{"compound": "monoclinic ZrO2", "space_group": "P21/c", "system": "Rh on Zr's site, charge 0, spin 1/2, about C1 symmetry, nucleus: Rh with 6 O at 1.90 to 2.21 Å, part of the defect and with the most spin", "method": "HSE06", "remark": "transition-metal guests' couplings missed their lab check; the orbital term is left out, and may be large", "¹⁰³Rh principal hyperfine coupling of smallest magnitude [MHz]": 17.2, "¹⁰³Rh principal hyperfine coupling of intermediate magnitude [MHz]": 20.4, "¹⁰³Rh principal hyperfine coupling of largest magnitude [MHz]": 90.4, "A_iso,cp(¹⁰³Rh) [MHz]": 14.5}